1. baddeleyite-type HfO$_2$, complex of interstitial F and a N substitutional on O (F$_\text{i}$–N$_\text{O}$): HSE06 (remark: N_O–F_i(+3) can rearrange into a lower defect; the host may rearrange around N_O–F_i(+3); N_O–F_i can rearrange into a lower defect; F_i can rearrange into a lower defect) pair binding energy (isolated defects minus complex) for (N$_\text{O}$-F$_\text{i}$)$^{3+}$ from N$_\text{O}^{4+}$ + F$_\text{i}^{-}$ 2.33 eV
2. α-quartz SiO$_2$ (space group No. 154), complex of a P substitutional on Si and an As substitutional on Si (P$_\text{Si}$–As$_\text{Si}$): HSE06 pair binding energy (isolated defects minus complex) for (As$_\text{Si}$-P$_\text{Si}$)$^{2+}$ from As$_\text{Si}^{+}$ + P$_\text{Si}^{+}$ -1.21 eV
3. monoclinic ZrO$_2$ (space group No. 14), complex of interstitial F and a C substitutional on O (F$_\text{i}$–C$_\text{O}$): PBE0 (remark: C_O–F_i(-1) can rearrange into a lower defect; the host may rearrange around C_O–F_i(-1); C_O–F_i can rearrange into a lower defect; F_i can rearrange into a lower defect) pair binding energy (isolated defects minus complex) for (C$_\text{O}$-F$_\text{i}$)$^{-}$ from C$_\text{O}^{0}$ + F$_\text{i}^{-}$ 1.54 eV
4. monoclinic HfZrO$_4$ (space group No. 7), complex of interstitial H and the Hf vacancy (H$_\text{i}$–V$_\text{Hf}$), ordered alloy: PBE0 (remark: the host may rearrange around v_Hf–H_i(+1); v_Hf(0) can rearrange into a lower defect; the host may rearrange around v_Hf(0); v_Hf can rearrange into a lower defect) pair binding energy (isolated defects minus complex) for (V$_\text{Hf}$-H$_\text{i}$)$^{+}$ from V$_\text{Hf}^{0}$ + H$_\text{i}^{+}$ 1.29 eV